Computed values

r2SCAN gives intermetallic VSn2(0001) surface [P6222, No. 180] (7.3 Å thick layer) a density of electronic states g(E) within roughly 0.2 eV on either side of the Fermi level of 0.531 states/eV per atom, a spin polarization around the Fermi energy of -33.69 % and a maximum spin magnetic moment on a single atom of 2.713 μ_B.